DFT (PBE) predicts that Au substituting for Sn in rock-salt SnSe in Fm-3m (1 in 16) has an a-axis lattice constant of 6.062 Å, a mean dopant-site bond length (CN = 6) of 3.080 Å and a relative change in mean atomic volume of 1.423 %.

PBE+D3(BJ) gives Sn₃S₂Se₄ in Cm, #8 an a-axis lattice constant of 13.55 Å, a b-axis lattice constant of 3.780 Å, a lattice constant c of 8.842 Å, a ρ_calc of 5.551 g/cm^3, a mean nearest-neighbour distance of 2.652 Å and a conventional-cell β of 103.5 deg.